Computed values

Reacted trisilylamine (split into H6NSi2 (on Hf) and SiH3 (on O)) on fluorinated m-HfO2(001) with 7.6 bridging F/nm² (θ = 0.95 nm⁻²) was studied in r2SCAN on r2SCAN+rVV10 geometries (remark: one of several forms of this termination; the surface is metastable, as it has a lower form; other products may be lower), where its shift of the vacuum level by the adsorbate (relative to the adsorbate-free surface) equals -0.36 eV.